Calculated properties

Compound  Space group  Functional  Remark  Energy of mixing from MgCdSSe and MgZnSSe in the P3m1 structure [meV/atom]
trigonal Cd₂ZnMg₃S₃Se₃  P31m, No. 157  rSCAN  doubtful: it includes the strain energy of another functional's geometry  -4.462